r²SCAN gives Ga₂CuSc₃ (11-21) in P-3m1, no. 164 (remark: perhaps lowered by a distortion) a surface energy of 1.42 J m-2.
r²SCAN+rVV10 gives Sr₅P₂O₂ in P4/mmm, no. 123 a calculated bandgap of 1.37 eV.
HSE predicts that Hg₃AsBr₃ in P-3m1, no. 164 has a calculated bandgap of 1.51 eV.
r²SCAN+rVV10 predicts that the (100) surface of CdP2 in Pna21 has a surface energy of 0.62 J m-2.
r²SCAN gives W₂V₃ in C2/m, no. 12 (no spin) a ΔE_f of -0.07 eV per atom.
r²SCAN gives AuMoTi₂ in Fm-3m, no. 225 a mean atomic volume of 16.0 A^3/atom.
PBEsol+DMFT at 600 K with U = 9 eV gives CdVO3 in Pnma (u: 9.0, double counting: following, bands: pbesol, kelvin: 600) a relative DMFT spectral weight of the magnetic ions at the poorer gap edge (taken as 0 for no gap or a gap set by a wide band) of 80 %.
r²SCAN gives Ba₃P₆O₆N₈ (10-10) in P-3, no. 147 an ionisation energy of 5.25 eV.